compound	space group	case	method	remark	result
rhombohedral SiGe	R-3m, no. 166	-	LDA	-	lowest Γ-point phonon frequency excluding acoustic modes (imaginary reported as negative) 58.67 cm⁻¹
tetragonal LiZn2AlSe4	I-42m, no. 121	-	HISS	-	average volume per atom 22.7 Å³ per atom
tetragonal Zr2CN	I4_1/amd, no. 141	lattice parameters set to Ti2CN values	PBEsol	-	phonon contribution to the basal-plane electrical resistivity at 300 K 5.507 μΩ-cm; phonon-limited electrical resistivity ρ_c at 300 K 8.323 μΩ-cm; electron-phonon coupling strength λ 0.344; electron MFP at 300 K 17.73 nm
In2Au2Pd	P-3m1	-	mBEEF	-	average volume per atom 20.1 Å³ per atom
hexagonal ZrNiCuAl	P-6m2, no. 187	-	PBEsol	-	lowest Γ-point phonon frequency excluding acoustic modes (imaginary reported as negative) 123.4 cm⁻¹; phonon contribution to the basal-plane electrical resistivity at 300 K 37.76 μΩ-cm; phonon-limited electrical resistivity ρ_c at 300 K 108.0 μΩ-cm; electron-phonon coupling strength λ 0.457; electron MFP at 300 K 3.875 nm
tetragonal NiIn2	P4/mmm, no. 123	-	r2SCAN	without LO-TO splitting	highest phonon wavenumber at q = 0 (without LO–TO splitting) 212 cm⁻¹
triclinic Ge3C5	P1, no. 1	-	MACE-MPA-0 (machine-learned potential)	without LO-TO splitting	highest phonon wavenumber at q = 0 (without LO–TO splitting) 891 cm⁻¹
Cu2ZnSnSe2S2	Fmm2	1 + 1 superlattice	r2SCAN	-	average distance from Se to its 4 nearest neighbors 2.467 Å
orthorhombic VPd5	Cmmm, no. 65	-	SevenNet-l3i5 (machine-learned potential)	without LO-TO splitting	highest phonon wavenumber at q = 0 (without LO–TO splitting) 206 cm⁻¹
ZrPtS3Te	P3m1	-1% biaxial strain in the (0001) plane	HSE06+D3(BJ)	-	calculated VBM–CBM gap 0.26 eV
monoclinic In2Ga2P2SbAs	P2, no. 3	-	revPBE0	-	mixing enthalpy with respect to P2221 InGaPAs and P2221 InGaPSb 10.26 meV/atom
tetragonal ZrAgAl2	P4/mmm, no. 123	-	r2SCAN	-	heat of formation -0.39 eV per atom